Simulation summary

Co3PdNi3 (100) surface in I4mm, tetragonal, film thickness 3.8 Å
functional: MACE-MPA-0 (machine-learned potential)
E_surf: 2.21 J/m^2

BaInGa2Ge (100) surface in C2, monoclinic, film thickness 9.7 Å
functional: MACE-MPA-0 (machine-learned potential)
E_surf: 0.41 J/m^2

Ra2ZrO4 (001) surface in I4/mmm, tetragonal, film thickness 13.8 Å
functional: HSE06
E_surf: 0.40 J/m^2

TiPdAu2 (100) surface in Pmmn, orthorhombic, film thickness 4.7 Å
functional: PBEsol
D(E) averaged from about 0.2 eV below to about 0.2 eV above E_F: 0.655 states/eV per atom

MoCo3Al2 (101) surface in P4/mmm, tetragonal, film thickness 7.9 Å
functional: LDA
D(E) averaged from about 0.2 eV below to about 0.2 eV above E_F: 0.844 states/eV per atom

VRu3Ge2 in P4/mmm, (101) surface, 11.3 Å film
functional: HSE06
computed bandgap energy: 0.00 eV

CaPt5Sb in P-1, triclinic
functional: optPBE-vdW
D(E) averaged from about 0.4 eV below to about 0.4 eV above E_F: 0.629 states/eV per atom

MgMnGe (100) surface in P4/nmm, tetragonal, film thickness 7.7 Å
functional: PBEsol
E_surf: 1.50 J/m^2